Simulation summary

* Ge₂₃Sb₁₈Te₁₈Se₄₁ glass (at.%): r²SCAN+rVV10 (remark: a learned potential made the glass) mean Born effective charge of germanium 2.29 e, mean Born effective charge of antimony 3.21 e, mean Born effective charge of selenium -1.97 e, mean Born effective charge of tellurium -1.56 e
* Ge₃₃Te₁₄Se₅₃ glass (at.%): r²SCAN+rVV10 (remark: a learned potential made the glass) mean Born effective charge of germanium 2.33 e, mean Born effective charge of selenium -1.37 e, mean Born effective charge of tellurium -0.28 e
* (Ta₂O₅)₀.₄₇₁(SiO₂)₀.₄₄₁(TeO₂)₀.₀₈₈ glass: r²SCAN+rVV10 (remark: a learned potential made the glass) mean Born effective charge of oxygen -2.22 e, mean Born effective charge of silicon 3.94 e, mean Born effective charge of tantalum 5.82 e, mean Born effective charge of tellurium 4.36 e
* amorphous Si36B35Y29 oxide: r²SCAN+rVV10 (remark: a learned potential made the glass) mean Born effective charge of boron 2.25 e, mean Born effective charge of oxygen -1.79 e, mean Born effective charge of silicon 3.26 e, mean Born effective charge of yttrium 3.64 e
* (In₂O₃)₀.₈₅₂(HfO₂)₀.₁₄₈ glass: r²SCAN+rVV10 (remark: a learned potential made the glass) mean Born effective charge of hafnium 4.90 e, mean Born effective charge of indium 3.28 e, mean Born effective charge of oxygen -2.22 e
* (SiO₂)₀.₅₆(GeO₂)₀.₂₅(ZnO)₀.₁₂(TiO₂)₀.₀₇ glass: r²SCAN+rVV10 (remark: a learned potential made the glass) mean Born effective charge of germanium 3.24 e, mean Born effective charge of oxygen -1.67 e, mean Born effective charge of silicon 3.28 e, mean Born effective charge of titanium 3.69 e, mean Born effective charge of zinc 1.91 e
* amorphous B57Mg19Al18Si6 oxide: r²SCAN+rVV10 (remark: a learned potential made the glass) mean Born effective charge of aluminum 2.76 e, mean Born effective charge of boron 2.15 e, mean Born effective charge of magnesium 2.05 e, mean Born effective charge of oxygen -1.60 e, mean Born effective charge of silicon 3.15 e
* amorphous La46Hf36Si18 oxide: r²SCAN+rVV10 (remark: a learned potential made the glass) mean Born effective charge of hafnium 4.66 e, mean Born effective charge of lanthanum 4.12 e, mean Born effective charge of oxygen -2.36 e, mean Born effective charge of silicon 3.31 e
* Ge₃₄Te₃₀S₃₆ glass (at.%): r²SCAN+rVV10 (remark: a learned potential made the glass) mean Born effective charge of germanium 2.41 e, mean Born effective charge of sulfur -1.79 e, mean Born effective charge of tellurium -0.59 e
* (Nb₂O₅)₀.₄₀₂(TiO₂)₀.₄₂₅(La₂O₃)₀.₁₇₃ glass: r²SCAN+rVV10 (remark: a learned potential made the glass) mean Born effective charge of lanthanum 4.61 e, mean Born effective charge of niobium 6.01 e, mean Born effective charge of oxygen -2.54 e, mean Born effective charge of titanium 4.99 e
* As₁₁Te₂₈Se₆₁ glass (at.%): r²SCAN+rVV10 (remark: a learned potential made the glass) mean Born effective charge of arsenic 1.79 e, mean Born effective charge of selenium -0.85 e, mean Born effective charge of tellurium 1.13 e
* Ge₂₇Te₂₈Se₄₅ glass (at.%): r²SCAN+rVV10 (remark: a learned potential made the glass) mean Born effective charge of germanium 2.35 e, mean Born effective charge of selenium -1.36 e, mean Born effective charge of tellurium -0.08 e
* amorphous La63Ti37 oxide: r²SCAN+rVV10 (remark: a learned potential made the glass) mean Born effective charge of lanthanum 4.22 e, mean Born effective charge of oxygen -2.51 e, mean Born effective charge of titanium 4.26 e
* amorphous Hf57La23Sr11Si9 oxide: r²SCAN+rVV10 (remark: a learned potential made the glass) mean Born effective charge of hafnium 4.71 e, mean Born effective charge of lanthanum 4.18 e, mean Born effective charge of oxygen -2.40 e, mean Born effective charge of silicon 3.32 e, mean Born effective charge of strontium 2.59 e
* Si₂₁Te₂₇Se₅₂ glass (at.%): r²SCAN+rVV10 (remark: a learned potential made the glass) mean Born effective charge of selenium -1.25 e, mean Born effective charge of silicon 2.36 e, mean Born effective charge of tellurium 0.55 e
* Ge₃₈Te₂₄S₃₈ glass (at.%): r²SCAN+rVV10 (remark: a learned potential made the glass) mean Born effective charge of germanium 2.35 e, mean Born effective charge of sulfur -1.80 e, mean Born effective charge of tellurium -0.84 e
* (SiO₂)₀.₇₄₄(La₂O₃)₀.₁₁₁(ZrO₂)₀.₁₄₄ glass: r²SCAN+rVV10 (remark: a learned potential made the glass) mean Born effective charge of lanthanum 3.94 e, mean Born effective charge of oxygen -1.91 e, mean Born effective charge of silicon 3.34 e, mean Born effective charge of zirconium 4.55 e
* amorphous Al54B46 oxide: r²SCAN+rVV10 (remark: a learned potential made the glass) mean Born effective charge of aluminum 2.79 e, mean Born effective charge of boron 2.21 e, mean Born effective charge of oxygen -1.68 e
* amorphous Zn46Si30Ga24 oxide: r²SCAN+rVV10 (remark: a learned potential made the glass) mean Born effective charge of gallium 2.82 e, mean Born effective charge of oxygen -1.82 e, mean Born effective charge of silicon 3.21 e, mean Born effective charge of zinc 2.06 e
* amorphous B51Al29Si20 oxide: r²SCAN+rVV10 (remark: a learned potential made the glass) mean Born effective charge of aluminum 2.73 e, mean Born effective charge of boron 2.22 e, mean Born effective charge of oxygen -1.61 e, mean Born effective charge of silicon 3.24 e
* (SiO₂)₀.₃₀₂(Al₂O₃)₀.₁₁₇(TeO₂)₀.₅₈₁ glass: r²SCAN+rVV10 (remark: a learned potential made the glass) mean Born effective charge of aluminum 2.97 e, mean Born effective charge of oxygen -1.87 e, mean Born effective charge of silicon 3.52 e, mean Born effective charge of tellurium 3.84 e
* (SiO₂)₀.₈₂₂(Li₂O)₀.₁₁₁(CaO)₀.₀₆₇ glass: r²SCAN+rVV10 (remark: a learned potential made the glass) mean Born effective charge of calcium 2.30 e, mean Born effective charge of lithium 1.04 e, mean Born effective charge of oxygen -1.63 e, mean Born effective charge of silicon 3.14 e
* amorphous Si54Li30Al16 oxide: r²SCAN+rVV10 (remark: a learned potential made the glass) mean Born effective charge of aluminum 2.66 e, mean Born effective charge of lithium 1.05 e, mean Born effective charge of oxygen -1.65 e, mean Born effective charge of silicon 3.11 e
* (Al₂O₃)₀.₆(SrO)₀.₄ glass: r²SCAN+rVV10 (remark: a learned potential made the glass) mean Born effective charge of aluminum 2.57 e, mean Born effective charge of oxygen -1.84 e, mean Born effective charge of strontium 2.42 e
* (SiO₂)₀.₉₁₉(B₂O₃)₀.₀₈₁ glass: r²SCAN+rVV10 (remark: a learned potential made the glass) mean Born effective charge of boron 2.19 e, mean Born effective charge of oxygen -1.58 e, mean Born effective charge of silicon 3.19 e
* (Y₂O₃)₀.₅₈₈(Al₂O₃)₀.₀₉₂(ZrO₂)₀.₁₆₈(HfO₂)₀.₁₅₁ glass: r²SCAN+rVV10 (remark: a learned potential made the glass) mean Born effective charge of aluminum 2.74 e, mean Born effective charge of hafnium 4.63 e, mean Born effective charge of oxygen -2.40 e, mean Born effective charge of yttrium 3.74 e, mean Born effective charge of zirconium 4.80 e
* (BaO)₀.₅₆₅(HfO₂)₀.₃₀₅(Ta₂O₅)₀.₁₃ glass: r²SCAN+rVV10 (remark: a learned potential made the glass) mean Born effective charge of barium 2.76 e, mean Born effective charge of hafnium 4.50 e, mean Born effective charge of oxygen -2.27 e, mean Born effective charge of tantalum 4.65 e
* (Ta₂O₅)₀.₆₃(Ga₂O₃)₀.₃₇ glass: r²SCAN+rVV10 (remark: a learned potential made the glass) mean Born effective charge of gallium 3.28 e, mean Born effective charge of oxygen -2.25 e, mean Born effective charge of tantalum 5.67 e
* amorphous Al77Si23 oxide: r²SCAN+rVV10 (remark: a learned potential made the glass) mean Born effective charge of aluminum 2.76 e, mean Born effective charge of oxygen -1.77 e, mean Born effective charge of silicon 3.13 e
* (Nb₂O₅)₀.₅₃(La₂O₃)₀.₄₇ glass: r²SCAN+rVV10 (remark: a learned potential made the glass) mean Born effective charge of lanthanum 4.40 e, mean Born effective charge of niobium 5.41 e, mean Born effective charge of oxygen -2.43 e
* (ZrO₂)₀.₇₅(BaO)₀.₂₅ glass: r²SCAN+rVV10 (remark: a learned potential made the glass) mean Born effective charge of barium 2.83 e, mean Born effective charge of oxygen -2.52 e, mean Born effective charge of zirconium 4.94 e
* Si₀.₆₄Ca₀.₂₃Zr₀.₁₃O₀.₈₁₂N₀.₆₃₈ glass: r²SCAN+rVV10 (remark: a learned potential made the glass) mean Born effective charge of calcium 2.47 e, mean Born effective charge of nitrogen -2.41 e, mean Born effective charge of oxygen -2.04 e, mean Born effective charge of silicon 3.20 e, mean Born effective charge of zirconium 4.41 e